Calculated properties

At the WC level, a (101)-oriented surface of BaAl2Te4 (barium aluminum telluride) [P4/nbm] (7.8 Å thick film) shows an E_vac − E_VBM of 5.09 eV.